DFT results

DFT (r2SCAN) predicts that Ga2 H2 Sr1 (space group P3̄m1) has a modulus of rigidity of 46.6 GPa and a Young's modulus of 107 GPa. DFT-PBE gives μ-Ta₆Co₇ a modulus of rigidity of 105.4 GPa and a Young's modulus of 275 GPa. r2SCAN+U predicts that Al1 Mo1 O4 (space group Cmmm) has a modulus of rigidity of 129.7 GPa. r2SCAN+rVV10 predicts that Ag1 K2 P1 (space group Cmcm) has a modulus of rigidity of 14 GPa and a Young's modulus of 36 GPa. DFT (r2SCAN) predicts that Ga3 Ni5 (space group Pmm2) has a modulus of rigidity of 56.6 GPa and a Young's modulus of 154 GPa. DFT (r2SCAN) predicts that F6 In1 Y1 (space group R3̄) has a modulus of rigidity of 15 GPa and a Young's modulus of 24 GPa. DFT (r2SCAN) gives Co1 Nb4 Si1 (space group P4/mcc) a modulus of rigidity of 108 GPa and a Young's modulus of 275 GPa. DFT (r2SCAN) predicts that Bi1 Nb1 O6 Si1 (space group P312) has a modulus of rigidity of 64.7 GPa and a Young's modulus of 172 GPa. DFT (r2SCAN) gives As2 Cu1 Y1 (space group P2₁/m) a modulus of rigidity of 50.8 GPa and a Young's modulus of 129 GPa. r2SCAN+rVV10 gives Na2GeN2 (space group C2/c) a modulus of rigidity of 38 GPa and a Young's modulus of 98 GPa. DFT (r2SCAN) gives Be4 Li5 N3 (space group R3̄m) a modulus of rigidity of 30 GPa and a Young's modulus of 77 GPa. DFT (r2SCAN) predicts that LaFeRuSi2 (space group I-4m2) has a modulus of rigidity of 55 GPa and a Young's modulus of 142 GPa. r2SCAN+rVV10 predicts that monoclinic LiBO₂ has a modulus of rigidity of 38.3 GPa and a Young's modulus of 95.5 GPa. DFT (r2SCAN) predicts that Au2 Si2 Th1 (space group I4/mmm) has a modulus of rigidity of 51 GPa and a Young's modulus of 137 GPa. DFT (r2SCAN) predicts that Li1 Sn1 Y1 (space group P6̄2m) has a modulus of rigidity of 40 GPa and a Young's modulus of 96 GPa. DFT-PBE gives LiH (space group Fm-3m) a modulus of rigidity of 43 GPa and a Young's modulus of 92 GPa. As measured, LiH (Fm-3m) has a shear modulus of 35 GPa (polycrystal, 298 K, 7Li isotope, ultrasound) and a Young's modulus of 79.3 GPa (polycrystal, 298 K, 7Li isotope, Voigt average of single-crystal constants, ultrasound). DFT (r2SCAN) predicts that B2 Co1 Ir2 Sc1 (space group Cmmm) has a modulus of rigidity of 141.4 GPa and a Young's modulus of 360 GPa. DFT (r2SCAN) gives Au1 Gd1 (space group Immm) a modulus of rigidity of 23 GPa and a Young's modulus of 64 GPa. DFT (r2SCAN) predicts that Li2MgSiO4 (space group Pc) has a modulus of rigidity of 51.7 GPa and a Young's modulus of 131 GPa. DFT (r2SCAN) gives C2 Ti1 W1 (space group R3̄m) a modulus of rigidity of 230 GPa and a Young's modulus of 557 GPa. DFT (r2SCAN) gives O4 Tl1 V1 Zn1 (space group Cc) a modulus of rigidity of 18 GPa and a Young's modulus of 47 GPa. DFT (r2SCAN) gives B2 Os1 W2 (space group Cmmm) (NSP calculation) a modulus of rigidity of 146 GPa and a Young's modulus of 385 GPa. DFT (r2SCAN) predicts that BaSrS4 (space group P4/nbm) has a modulus of rigidity of 26.1 GPa and a Young's modulus of 66 GPa. DFT (r2SCAN) predicts that Th (space group Fm3̄m) has a modulus of rigidity of 42 GPa and a Young's modulus of 100 GPa. When Th (Fm-3m) is measured, the shear modulus is 28 GPa (298 K) and the Young's modulus is 71 GPa (298 K).